Simulation summary

r2SCANh+SOC gives Cd2SnGeAs4 in I-4 a theoretical lowest direct band-gap energy E_dir of 0.357 eV.